Calculations on Mg2CdO3 (P-3m1) with PET-OMAD-S (machine-learned potential) yield a shear modulus (Hill average) of 93.94 GPa, a Young's modulus (Hill average) of 232.9 GPa, an elastic constant C11 of 272.0 GPa, an elastic constant C12 of 82.80 GPa, an elastic constant C13 of 82.40 GPa and an elastic constant C33 of 305.3 GPa.